Computed values

[rev-vdW-DF2] C₃GeSi₄ (Pmm2, #25), under 6 GPa pressure: density of electronic states g(E) within roughly 0.2 eV on either side of the Fermi level = 0.129 states/eV per atom
[SevenNet-0 (machine-learned potential)] indium gallium phosphide In₂GaP₃ (I4̄m2, #119), -3% (001) biaxial strain, out-of-plane dimension fixed: frequency of the lowest Γ-point optical mode (negative values denote imaginary frequencies) = 55.21 cm⁻¹